First-principles data

Task: estimate the HSE06@PBE result for GaB₂N₃(100) surface (No. 44) (film 5.4 angstroms in thickness).
Answer: ionization potential 6.7 eV

Task: estimate the GGA-PBE result for In₂GaAs₂Sb(010) surface (No. 44) (film 6.5 angstroms in thickness).
Answer: ionization potential 4.5 eV

Task: estimate the r²SCAN result for GaAlO₃(010) surface (No. 9) (film 11.2 angstroms in thickness).
Answer: ionization potential 7.4 eV

Q: What does r2SCAN+rVV10 give for a freestanding sheet of BN (boron nitride) (No. 187) (4-layer) (remark: doubtful)?
A: The ionization potential is 6.1 eV.

Task: estimate the r2SCAN+D3(BJ)-ATM result for a sheet of Pt3Se4S2 (R3) (1 layer) (remark: doubtful).
Answer: ionization potential 6.0 eV

Task: estimate the HSE06@PBE result for wurtzite magnesium telluride(101̄0) surface (film 15.8 angstroms in thickness).
Answer: ionization potential 6.3 eV

Task: estimate the LDA result for a freestanding sheet of Ge₅SiAsP₅ (No. 8) (2-layer) (remark: doubtful).
Answer: ionization potential 5.1 eV

Task: estimate the LDA result for a freestanding sheet of BP (boron phosphide) (No. 187) (4-layer) (remark: doubtful).
Answer: ionization potential 5.4 eV